Simulation summary

r2SCAN gives tetragonal InPd6Ni (space group P4/mmm) a magnetic moment at the Ni site of 1.13 Bohr magnetons.

r2SCAN gives rhombohedral NpMg2CaO6 (space group R3) a magnetic moment at the Np site of 1.03 Bohr magnetons.

r2SCAN+U predicts that monoclinic PuKCl5 (space group C2/c) has a magnetic moment at the Pu site of 3.83 Bohr magnetons.

r2SCAN predicts that rhombohedral Al3FeZr2 (space group R-3m) has a magnetic moment at the Zr site of -0.28 Bohr magnetons and a magnetic moment at the Fe site of 2.60 Bohr magnetons.

r2SCAN+rVV10 predicts that rhombohedral ThAg3Br8 (space group R-3m) has a magnetic moment at the Ag site of 0.12 Bohr magnetons.

r2SCAN gives orthorhombic InMn2Zr2 (space group Cmmm) a magnetic moment at the Zr site of -0.05 Bohr magnetons and a magnetic moment at the Mn site of 3.77 Bohr magnetons.

r2SCAN+U predicts that TlPu2F8 (space group C2/m) has a magnetic moment at the Pu site of 4.03 Bohr magnetons.

r2SCAN predicts that tetragonal PtPd3Ni4 (space group I4/mmm) has a magnetic moment at the Ni site of 0.98 Bohr magnetons and a magnetic moment at the Pt site of 0.42 Bohr magnetons.

r2SCAN+U predicts that trigonal PuCs2F6 (space group P-3m1) has a magnetic moment at the Pu site of 3.51 Bohr magnetons.

r2SCAN gives orthorhombic FePuH5 (space group Immm) a magnetic moment at the Pu site of 4.27 Bohr magnetons and a magnetic moment at the Fe site of -0.42 Bohr magnetons.

r2SCAN+rVV10 predicts that KEu2Br6 (space group P-31m) has a magnetic moment at the Eu site of 6.49 Bohr magnetons and a magnetic moment at the Br site of -0.03 Bohr magnetons.

r2SCAN+rVV10 gives monoclinic Np2ScCs3Se6 (space group C2/m) a magnetic moment at the Sc site of 0.05 Bohr magnetons and a magnetic moment at the Np site of 3.72 Bohr magnetons.

r2SCAN+U+rVV10 predicts that monoclinic manganese(II) tetrafluoroborate (Mn(BF4)2) (space group C2/m) has a magnetic moment at the Mn site of 4.29 Bohr magnetons.

r2SCAN predicts that hexagonal ZnCo6Fe (space group P-6m2) has a magnetic moment at the Fe site of 2.92 Bohr magnetons and a magnetic moment at the Zn site of -0.06 Bohr magnetons.

r2SCAN+U gives cubic MnKRbF6 (space group F-43m) a magnetic moment at the Mn site of 2.50 Bohr magnetons.

r2SCAN+rVV10 gives monoclinic PuLa2Na3S6 (space group C2/m) a magnetic moment at the Pu site of 4.72 Bohr magnetons.